First-principles data

PBEsol run on Br1 I2 Pb1 Tl1 [P4/mmm] finished: energy of formation = -0.71 eV per atom
PBEsol run on Ag1 H2 Li1 O2 [Pm], at 12 gigapascals finished: volume = 8.3 Å³ per atom
MACE-MPA-0 (machine-learned potential) run on Ag2Ta2P3Cl3 [Amm2] finished: energy of formation = -0.42 eV per atom
rev-vdW-DF2 run on MgSnO2 [P4mm] finished: lattice constant a = 3.890 Å, lattice constant c = 12.55 Å, density = 4.592 g/cm³, mean distance to the nearest neighbour = 2.063 Å